PBE+D3(BJ) predicts that TaMoS2Se2 [P3m1] has a D(E) averaged from about 0.4 eV below to about 0.4 eV above EF of 0.358 states/eV per atom.
BLYP gives a neutral Te-on-Ge antisite defect in a sheet of GST-124 (28-atom host supercell) (remark: doubtful) an IP of 4.11 eV.
PBEsol gives the (10-10) TaVC2 surface [#166] (3.5 Å thick film) a ⟨dNN⟩ of 2.027 Å, a distance between the top and bottom atomic planes of the slab of 2.193 Å and a separation of the closest pair of atoms of 1.978 Å.
r2SCAN gives Cd substituting for Al (site 5 of 5) in WMoAl10 [P312] (1 in 40) a D(E) averaged from about 0.4 eV below to about 0.4 eV above EF of 0.184 states/eV per atom.